Computed values

Formula	Space group	Method	Atomic volume [Å^3/atom]
PbAgCl₃	Pm, No. 6	SevenNet-0 (machine-learned potential)	34
Ba2CuAl	R3m	PET-OMat-S (machine-learned potential)	40
Lu₆N₃S₂O	C2/m, No. 12	r2SCAN+rVV10	15
PtIrGe	P6̄2m, No. 189	TM	15